Simulation summary

Calculations on sphalerite-type CdTe (pressurized to 4 GPa) with PBE yield a mean electron effective mass of 0.07 electron masses. Experiment gives CdTe (F-43m) at ambient pressure an electron mass of 0.11 m_e (298 K). Calculations on PbTa<sub>2</sub>O<sub>6</sub> (P-31m) with PBEsol yield a bulk modulus of 104 GPa. Calculations on ZrMoN (P3m1) with LDA yield a volume of 14 Å³ per atom. Calculations on rocksalt AgCl (pressurized to 4 GPa) with GW (G0W0@PBE) yield a calculated band gap of 2.1 eV. In the lab, AgCl (rock-salt, Fm-3m) at ambient pressure shows a band gap of 3.2 eV (300 K, indirect).